Simulation summary

Formula; Symmetry; System; Theory; Remark; Calculated energy gap [eV]
PdAu4In; -; thin (100)-oriented layer, thickness ≈ 9 Å, indices referred to the ordered cell; MGGAC; -; 0.00
(001)-oriented orthorhombic Ti3MoPt surface; Cmcm; 8.8 Å slab; mBEEF; -; 0.00
monoclinic HfSnSSe3; Pm; freestanding sheet, 1L nanosheet; r2SCAN+D3(BJ); doubtful: the gap is so narrow that the bands may be crossed or inverted; 0.13
BaYSe2H; P4/mmm; -; DD-PBE0; -; 2.46